Crystal & Symmetry & System & Theory & Remark & E_surf [J/m2] \\
\hline
YTi3N4(100) & Pm-3m, No. 221 & - & r2SCAN+rVV10 & - & 1.14 \\
La2HgO2S2(103) & P42/nmc, No. 137 & - & DFT (r2SCAN) & perhaps lowered by a distortion & 0.52 \\
Sb7(AsF6)F34(1-10) & P-1, No. 2 & - & r2SCAN+rVV10 & - & 0.15 \\
Hf5Sn3 & P63/mcm & (11-22) surface & DFT (r2SCAN) & - & 1.58 \\
Sr5Sn2Bi(112) & I4/mcm, No. 140 & - & DFT (r2SCAN) & - & 0.59 \\
AgCdInSe3(010) & Cm, No. 8 & - & r2SCAN+rVV10 & - & 0.44 \\
InAsTe3(401) & C2/m, No. 12 & - & DFT (r2SCAN) & may be polar & 0.16 \\
Sc2TeO6 (scandium tellurate) & P321, No. 150 & (11-21) face & DFT (r2SCAN) & - & 1.31 \\
EuO & Fm-3m & (311) surface & r2SCAN+rVV10 & - & 1.16 \\
Ag2CdSnTe2Se2(011) & P1, No. 1 & - & DFT (r2SCAN) & - & 0.29 \\
FeCo4Al3(104) & P4/mmm, No. 123 & - & DFT (r2SCAN) & - & 2.40 \\
Ta7Mo5 & P4/mmm & (106) surface & DFT (r2SCAN) & - & 2.82 \\